Calculated properties

r2SCAN meta-GGA gives Y8AgIn3 in P6_3mc a number of electrons in occupied 5p states per In atom of 2.6 and an indium 5p band centre (filled states only, Fermi level at zero) of -1.81 eV. r2SCAN meta-GGA gives LuTiO3Br in C2/m a number of electrons in occupied 2p states per O atom of 4.9, a band center ε_2p − E_VBM of occupied O states of -2.51 eV, a number of electrons in occupied 4p states per Br atom of 5.4 and a band center ε_4p − E_VBM of occupied Br states of -1.45 eV.